DFT results

GGA-PBEsol run on Sr2CuO4(001) surface (I4/mmm), film thickness 12.2 Å finished: mean density of states in a window of roughly ±0.2 eV centred on EF = 0.598 states/eV per atom